First-principles data

Compound, System, Theory, Remark, Result
H out-diffusion at the Mo/Si-terminated tetragonal MoSi2(110) surface, "H areal density 1.9 nm⁻², from the energetically preferred site 2.15–4.3 Å below the surface to that in the top 2.15 Å", r²SCAN+rVV10 on rescaled rev-vdW-DF2 geometries, not checked against measurements, overall activation energy (no ZPE) 0.46 eV
"chlorinated monoclinic HfO2(-111), with 9.2 Cl per nm²", "ligand transfer Cl* + Zn(CH3)2 → CH3* + ZnCl(CH3), which hands CH3 to a top Hf atom (originally bonded to 4 O and 3 Cl), 1.31 nm² cell", rev-vdW-DF2//r²SCAN+rVV10, r2SCAN+rVV10 missed its lab check on barriers; includes the strain of a crowded layer; the product has a lower form, "overall barrier height with desorption, max(Ej − Ei) for state j after state i 1.64 eV"
outward diffusion of H at the Si-terminated MnP-type RhSi(011) surface, "b<a<c axes, the most weakly bound of 8 adsorbed H atoms per cell (10.1 atoms/nm²), the others staying on the surface, from the minimum-energy site in the 2.15–4.3 Å depth range to the minimum-energy site in the 0–2.15 Å depth range", RPBE on rescaled rev-vdW-DF2 geometries, not checked against measurements, overall activation energy (no ZPE) 0.32 eV
outward C diffusion at Mo(100), "C areal density 1.3 nm⁻², from the energetically preferred site 2.15–4.3 Å below the surface to that in the top 2.15 Å", RPBE on rescaled rev-vdW-DF2 geometries, the same calculation in rev-vdW-DF2 missed its lab check, overall activation energy (no ZPE) 1.42 eV
fluorine-passivated α-Al2O3(0001) with 10.2 fluorine atoms per nm², "ligand transfer F* + HCl → Cl* + HF, which hands Cl to a top Al atom (originally bonded to 2 O and 2 F), lateral cell area of 1.37 nm²", ωB97M-V//r²SCAN+rVV10, r2SCAN+rVV10 missed its lab check on barriers; a more strongly bound state lies off this path; no saddle was found; the starting site has a lower form, "overall barrier height with desorption, max(Ej − Ei) for state j after state i 0.54 eV"
β-Si3N4(0001) with NH2 at 6.0 × 10¹⁴ cm⁻² and NH at 6.0 × 10¹⁴ cm⁻², "reaction N-H* + Sn(iPr)(NMe2)3 → N-Sn(iPr)(NMe2)2* + HNMe2 (first ligand exchange), periodic cell with a 1.50 nm² cross section", HSE06-D3(BJ)//r²SCAN+rVV10 with a ωB97M-V cluster correction, r2SCAN+rVV10 missed its lab check on barriers; includes a rearrangement after desorption, "overall kinetic barrier (largest E_later − E_earlier over all pairs of states, counting desorption) 1.19 eV"
outward migration of atomic oxygen at the aluminum-terminated (100) surface of NiAl, "O areal density 1.5 nm⁻², from the energetically preferred site 2.15–4.3 Å below the surface to that in the top 2.15 Å", rev-vdW-DF2, not checked against measurements, overall activation energy (no ZPE) 0.10 eV; ΔZPE‡ -0.02 eV; frequency factor at 300 °C 7.9e+12 s⁻¹
inward diffusion of S at the Ta(110) surface, "1.6 S atoms/nm², from its most stable site on the surface to that up to 2.15 Å deep", RPBE on rescaled rev-vdW-DF2 geometries, not checked against measurements; the saddle leads to a state with a displaced host atom, overall activation energy (no ZPE) 3.40 eV
outward F diffusion step at the Ti5Si3(0001) surface terminated by Si and Ti, "10.4 F/nm² adlayer (5 per cell), initial state: weakest-bound atom at its most stable site up to 2.15 Å deep, final state: at its most stable surface site, others adsorbed throughout", BEEF-vdW on rescaled rev-vdW-DF2 geometries, not checked against measurements, overall activation energy (no ZPE) 2.21 eV
clean monoclinic ZrO2(-111) surface, "etch step *Zr + *OH + HBr(g) → *Zr-Br + H2O(g) (HBr turning OH into H2O; once the site has reacted with 1 HBr), lateral cell area of 1.33 nm²", HSE06-D3(BJ)//r²SCAN+rVV10, not checked against measurements; a higher saddle may lie on the way, "overall barrier height with desorption, max(Ej − Ei) for state j after state i 0.43 eV"
inward transport of nitrogen atoms at the (100)-oriented rhodium surface, "weakest-bound N_ads of 3 per cell (5.2 atoms nm⁻²), starting in the first 2.15 Å below the surface and ending 2.15–4.3 Å below it, both at minimum-energy sites, coadsorbates staying on the surface", r²SCAN+rVV10 on rescaled rev-vdW-DF2 geometries, not checked against measurements, overall activation energy (no ZPE) 1.99 eV
α-cristobalite SiO2(101) with 4.9 Si-CH3 per nm², "etch step (*O)3Si(CH3) + HF(g) + H2O(g) → (*O)2SiF(CH3) + *OH + H2O(g) (HF breaking the Si-O back bond, with H2O as the proton's relay), 1.63 nm² cell", r²SCAN+rVV10, this method missed its lab check on barriers; a better way to the gas may need less, "overall barrier height (greatest energy of any state above any preceding one, desorption steps included) 1.47 eV"
inward diffusion of O at the Ru(10-10) surface, "the most weakly bound atom of an adsorbed layer of 10.1 O atoms/nm² (7 per cell), with the others left on the surface, from its most stable site on the surface to that up to 2.15 Å deep", r²SCAN+rVV10 on rescaled rev-vdW-DF2 geometries, not checked against measurements; a lower route may have been missed; the saddle leads to a state with another adatom moved, overall activation energy (no ZPE) 2.74 eV
"mono-H-terminated Ge(111), one H per top-layer Ge", "etch step (*Ge)SiH2Cl + H(g) → *Ge• + SiH3Cl(g) (H• breaking the last Si-Ge back bond, from the Si side), lateral cell area of 1.25 nm²", rev-vdW-DF2//r²SCAN+rVV10, r2SCAN+rVV10 missed its lab check on barriers; no saddle was found; semilocal DFT tends to lower or remove radicals' barriers, "overall barrier height with desorption, max(Ej − Ei) for state j after state i 0.25 eV"
alpha-AlF3(11-20), "ligand transfer F* + SiCl4 → Cl* + SiFCl3, which hands Cl to a top Al atom (originally bonded to 5 F), lateral cell area of 1.39 nm²", RPBE//r²SCAN+rVV10, r2SCAN+rVV10 missed its lab check on barriers; a more strongly bound state lies off this path, "overall barrier height with desorption, max(Ej − Ei) for state j after state i 1.07 eV"
ScF3(100) at its fivefold site, "ligand transfer F* + AlCl(CH3)2 → Cl* + AlF(CH3)2, which hands Cl to a top Sc atom (originally bonded to 5 F; already with 1 Cl in place of as many F), 1.62 nm² cell", ωB97M-V//r²SCAN+rVV10, r2SCAN+rVV10 missed its lab check on barriers; a higher saddle may lie on the way; a lower path may exist; a more strongly bound state lies off this path; other bonds change too; the saddle covers only part of the step; the saddle may be that of another motion, "overall barrier height with desorption, max(Ej − Ei) for state j after state i 2.41 eV"
inward diffusion of P at the TiN(100) surface, "1.4 P nm⁻², incorporation from the most stable surface site into the most stable subsurface site (2.15–4.3 Å deep)", RPBE on rescaled rev-vdW-DF2 geometries, not checked against measurements; the saddle leads to a state with a displaced host atom, overall activation energy (no ZPE) 8.79 eV
(100)-oriented β-ZrF4 surface, "ligand transfer F* + Al(CH3)3 → CH3* + AlF(CH3)2, which hands CH3 to a top Zr atom (originally bonded to 6 F), lateral cell area of 1.54 nm²", ωB97M-V//r²SCAN+rVV10, r2SCAN+rVV10 missed its lab check on barriers; a higher saddle may lie on the way; a lower path may exist; a more strongly bound state lies off this path, "overall barrier height with desorption, max(Ej − Ei) for state j after state i 1.92 eV"
inward hopping of F atoms at the NiSi(111) surface with Ni/Si termination, "in the b < a < c setting, the least strongly adsorbed atom of 5.2 F atoms/nm² (4 atoms/cell), the others still on the surface, from the most stable adsorbed site to the most stable site in the top 2.15 Å", RPBE on rescaled rev-vdW-DF2 geometries, "not checked against measurements; a whole plane shifted sideways, so it may depend on the slab's size; the saddle leads to a state with another adatom moved", overall activation energy (no ZPE) 4.23 eV
"zb-ZnS(110) at one H2S per top-layer Zn, with 1/3 of the H2S dissociated into SH and H", "reaction S-H* + Ti(NMe2)4 → S-Ti(NMe2)3* + HNMe2 (first ligand exchange), 1.22 nm² slab cell", rev-vdW-DF2//r²SCAN+rVV10, r2SCAN+rVV10 missed its lab check on barriers; no saddle was found; the barrier from the intact adsorbed state is unknown; the reference surface relaxed to a lower form, overall kinetic barrier for reaction and desorption (largest cumulative climb between any state and a later one) 0.70 eV
(111) surface of silicon with every outermost atom terminated by a single hydrogen atom, "etch step (*Si)SiBr3 + H(g) → *Si• + SiHBr3(g) (H• breaking the last Si-Si back bond), periodic slab with a lateral area of 1.15 nm²", HSE06-D3(BJ)//r²SCAN+rVV10, "this method missed its lab check on barriers; for an etchant aimed at that atom, though a free one may go elsewhere; no saddle was found; semilocal DFT tends to lower or remove radicals' barriers", "overall barrier height (greatest energy of any state above any preceding one, desorption steps included) 0.52 eV"
3C-SiC(001) 2×1 covered by H, "reaction Cl(g) + H* → HCl(g) (abstraction by a radical) at a surface Si atom, 1.52 nm² slab cell", rev-vdW-DF2//r²SCAN+rVV10, r2SCAN+rVV10 missed its lab check on barriers; no saddle was found; the barrier from the intact adsorbed state is unknown; the path is probably at a poor site, overall kinetic barrier for reaction and desorption (largest cumulative climb between any state and a later one) 0.26 eV
Cl in-diffusion at Si-terminated tetragonal WSi2(112), "1.2 Cl nm⁻², incorporation from the most stable surface site into the most stable subsurface site (2.15–4.3 Å deep)", BEEF-vdW on rescaled rev-vdW-DF2 geometries, not checked against measurements; the saddle leads to a state with a displaced host atom, overall activation energy (no ZPE) 10.26 eV
adsorbate-free GaAs(110), "etch step (*As)2(*AsF)GaF → the surface without it + GaF(g) (GaF leaving; once the site has reacted with 1 F2), periodic slab with a lateral area of 1.35 nm²", HSE06-D3(BJ)//r²SCAN+rVV10, not checked against measurements; a spin crossing wasn't calculated; it's only for a move to another site; the saddle may be that of another motion, "overall barrier height (greatest energy of any state above any preceding one, desorption steps included) 2.71 eV"
inward diffusion of F at the Si-terminated PtSi(011) surface, "axes b < a < c, 1.3 F atoms/nm², from its most stable site on the surface to that up to 2.37 Å deep", r²SCAN+rVV10 on rescaled rev-vdW-DF2 geometries, not checked against measurements; the saddle leads to a state with a displaced host atom, overall activation energy (no ZPE) 4.67 eV
GaF3(01-12) at its fivefold site, "ligand transfer F* + BBr3 → Br* + BFBr2, which hands Br to a top Ga atom (originally bonded to 5 F), 2.01 nm² cell", HSE06-D3(BJ)//r²SCAN+rVV10, r2SCAN+rVV10 missed its lab check on barriers; a lower path may exist; a more strongly bound state lies off this path; the saddle may be that of another motion, "overall barrier height with desorption, max(Ej − Ei) for state j after state i 0.33 eV"
outward diffusion of N at the Si/Ti-terminated C54-TiSi2(131) surface, "axes a < b < c, the most weakly bound atom of an adsorbed layer of 5.4 N atoms/nm² (4 per cell), with the others left on the surface, from its most stable site 2.15 to 4.3 Å deep to that up to 2.15 Å deep", rev-vdW-DF2, not checked against measurements, overall activation energy (no ZPE) 1.27 eV; ΔZPE‡ -0.03 eV; frequency factor at 300 °C 8.6e+12 s⁻¹
otherwise bare GaN(11-20), "reaction H2O(g) + C2H5* → OH* + C2H6(g) (exchange with a surface group; the molecule's H atom bonds to the surface group's C atom, and the rest of the molecule stays on the surface) at a surface Ga atom, adjacent N-H group, surface supercell of 1.14 nm²", r²SCAN+rVV10, "not checked against measurements; the path ends above the lowest product, and the step's own rise may be far lower", overall kinetic barrier for reaction and desorption (largest cumulative climb between any state and a later one) 1.35 eV
outward diffusion of B at the Si/Ti-terminated TiSi(210) surface, "axes b < c < a, 1.0 B atoms/nm², from its most stable site up to 2.15 Å deep to that on the surface", r²SCAN+rVV10 on rescaled rev-vdW-DF2 geometries, "not checked against measurements; run without spin, though it may be magnetic; a host atom moved far off its site; the saddle leads to a state with a displaced host atom", overall activation energy (no ZPE) 2.16 eV
adsorbate-free GaP(110), "etch step (*P)2(*PBr)GaBr → the surface without it + GaBr(g) (GaBr leaving; once the site has reacted with 1 Br2), lateral cell area of 1.25 nm²", HSE06-D3(BJ)//r²SCAN+rVV10, not checked against measurements; a spin crossing wasn't calculated; it's only for a move to another site; the saddle may be that of another motion, "overall barrier height with desorption, max(Ej − Ei) for state j after state i 3.38 eV"
(111)-oriented β-PbF2 surface, "ligand transfer F* + SiHCl(CH3)2 → Cl* + SiHF(CH3)2, which hands Cl to a top Pb atom (originally bonded to 7 F), lateral cell area of 1.35 nm²", r²SCAN+rVV10, this method missed its lab check on barriers; a more strongly bound state lies off this path, "overall barrier height with desorption, max(Ej − Ei) for state j after state i 0.43 eV"
amorphous HfOF2, "ligand transfer F* + Sn(acac)2 → acac* + SnF(acac), which hands acac to a top Hf atom (originally bonded to 6 F), 1.39 nm² cell", ωB97M-V//r²SCAN+rVV10, r2SCAN+rVV10 missed its lab check on barriers; a lower path may exist; a more strongly bound state lies off this path; one site of one small amorphous model, "overall barrier height with desorption, max(Ej − Ei) for state j after state i 0.97 eV"